| Compound | Space group | System | Functional | Remark | Fermi contact term of the ¹¹⁹Sn hyperfine interaction [MHz] | Anisotropic ¹¹⁹Sn hyperfine coupling constant b (A∥ = a + 2b) [MHz] |
|---|---|---|---|---|---|---|
| rutile stannic oxide | No. 136 | niobium dopant on a tin site next to a zinc dopant on a tin site, charge 0, spin 1/2, about Cs symmetry, nucleus: Sn with 6 O at 2.01 to 2.08 Å, 4.7 Å from the atom with the most spin | PBEsol on HSE06 geometries | the isotropic part lacks core polarization | 31.8 | 0.38 |